DFT (PBEsol) predicts that the (10-10) surface of D019 WIr3 (P63/mmc) (19.0 Å film) has a surface energy per unit area of 3.40 J/m2.
vdW-DF2 gives As2GaIn2Sb (100) (I-4m2) (film 8.6 angstroms in thickness) (remark: doubtful: it includes the strain energy of another functional's geometry) a surface energy per unit area of 0.38 J/m2.
hybrid DFT (HSE06) predicts that a neutral C-site vacancy (next to 3 Nb and 3 Ti) in C5Nb2Ta2Ti (R3m) (40-atom cell, μi = μi(pure element)) (remark: doubtful: it includes the strain energy of another functional's geometry) has a formation energy E_f of 0.65 eV.
DFT (r2SCAN) predicts that InRh2Y3 (110) (P4/mmm) (film 9.5 angstroms in thickness) has an E_vac − EF of 3.48 eV.
r²SCAN+D3(BJ) gives HfTiTa2Pt2S12 (P1) a ρ of 6.316 g/cc, an average nearest-neighbor distance ⟨dNN⟩ of 2.404 Å, a lattice constant a of 6.767 Å, a lattice parameter b of 6.970 Å, a lattice parameter c of 8.889 Å and a mean interatomic distance between hafnium and its 6 nearest neighbouring atoms of 2.531 Å.
DFT (PBEsol) gives InRuZr6 (10-10) (R-3) (film 4.7 angstroms in thickness) a surface energy per unit area of 1.61 J/m2.
optB88-vdW gives the (001) surface of Rb2MoO2S2 (C2/c) (4.2 Å film) (remark: doubtful: it includes the strain energy of another functional's geometry) a surface energy per unit area of 0.26 J/m2.
DFT (LDA) gives Se-site Bi (site 3 of 3) in barium triselenide (Pc) (1 out of 24) (remark: doubtful: it includes the strain energy of another functional's geometry) a substitution energy E_sub of 0.67 eV.